Computed values

compound	symmetry	system	method	remark	result	measured
SrPbHfTiO6	Pmm2	-	GGA-PBE	doubtful	electron effective mass 0.80 electron masses	-
Ge₇Si₅Sn₂	#44	Imm2 ordered phase, 43% dissimilar pairs	B3LYP	doubtful: it includes the strain energy of another functional's geometry	energy relative to the Imm2 order with 29% unlike pairs 1.187 meV/atom	-
stannous oxide	#31	-	MACE-MPA-0 (machine-learned potential)	doubtful: it includes the strain energy of another functional's geometry	formation energy -1.33 eV per atom	SnO (tetragonal, P4/nmm): formation enthalpy = -286 kJ/mol, or -1.48 eV/atom
GaAlP2	F-43m	-	GGA-PBE	-	density 3.157 g/cm³; mean distance to the nearest neighbour 2.382 Å; lattice constant a 11.01 Å	-
tetragonal perovskite barium titanium oxide	-	-1.5% (100) biaxial strain	GGA-PBE	-	energy relative to the unstrained cell 4.180 meV/atom; mean in-plane stress, positive in tension -3.503 GPa	-
AlNbO₆Pb₂	#123	-	GGA-PBE	-	lowest optical phonon at the zone centre (negative if imaginary) -119.3 cm⁻¹	-
ordered Ba₀.₅Sr₀.₅O	#166	shear strain of +2.25% between the [0001] and [112̄0] directions	PET-MAD-S 1.6 (machine-learned potential)	-	lowest optical phonon at the zone centre (negative if imaginary) 74.38 cm⁻¹	-
AlAs₆In₆P	#8	-1% (010) biaxial strain	GGA-PBEsol	-	volume 26.6 Å³ per atom	-
ordered Ge₀.₂₅Si₀.₇₅O₂	#71	-1.5% (001) biaxial strain	GGA-PBEsol	-	volume 8.0 Å³ per atom	-
ordered AlP₀.₆As₀.₄	#160	-	GGA-PBEsol	-	volume 21.4 Å³ per atom	-
PtSSe	-	two-dimensional (2D) nanosheet, in-plane ε_xx = ε_yy = +2%	GGA-PBEsol	-	energy relative to the unstrained cell 8.615 meV/atom; mean in-plane stress, positive in tension 1.909 N/m	-
Cu2GeTe3	Imm2	-2% biaxial strain in the (100) plane	GGA-PBE	-	density of states within about 0.2 eV of the Fermi level 0.203 states/eV per atom	-
As₂Na	#227	-	PBEsol+D3(BJ)	-	volume 20.1 Å³ per atom	-
Mo₃NbSe₈	#25	-	PBE+D3(BJ)	-	formation energy -0.72 eV per atom	-
carborundum	#160	under 6 GPa pressure	GFN1-xTB (tight binding)	-	calculated band gap 0.00 eV	SiC (hexagonal, c = 1.5117 nm, P63mc) at ambient pressure: band gap = 2.86 eV (300 K)
CoNi₂PtSi₄	#6	-	r²SCAN	-	volume 12.6 Å³ per atom	-
ZrSn3S8	-	sheet	LDA	-	calculated band gap 0.62 eV	-
ZrTa2	Fd-3m	-	AM05	-	density of states within about 0.2 eV of the Fermi level 2.114 states/eV per atom	-
Cs2Pb2Cl3Br3	P-4m2	-	PBE+D3	doubtful: it includes the strain energy of another functional's geometry	formation energy -1.66 eV per atom	-
SnTe₄Zr	#164	-	r2SCAN+D3(BJ)	-	density 6.258 g/cm³; mean distance to the nearest neighbour 2.924 Å; lattice constant a 4.052 Å; lattice constant c 13.44 Å; mean distance from the Te site to its 3 nearest neighbours 2.924 Å	-
wurtzite CuCl	P63mc	-1% uniaxial strain along [1-100]	GGA-PBE	-	energy relative to the unstrained cell 0.235 meV/atom; uniaxial stress, positive in tension -0.287 GPa	-
NiFe	C2/m	-	GGA-PBEsol	-	lattice constant a 8.198 Å; lattice constant b 2.477 Å; lattice constant c 4.323 Å; density 8.802 g/cm³; mean distance to the nearest neighbour 2.425 Å; β of the conventional cell 100.1 °	NiFe (tetrataenite, P4/mmm): density = 8.275 g/cm³ (calculated from cell)
CrGe₂La	#63	-	GGA-PBE	-	magnetic moment 0.87 μB per atom	-
Pb₃Se₂Te	#15	-0.8% (100) biaxial strain	MACE-MPA-0 (machine-learned potential)	-	volume 31.8 Å³ per atom	-